crystal, symmetry, theory, cell volume per atom [A^3/atom]
Al1 Ge2 V8, C2/m, CHGNet 0.3.0 (machine-learned potential), 13.8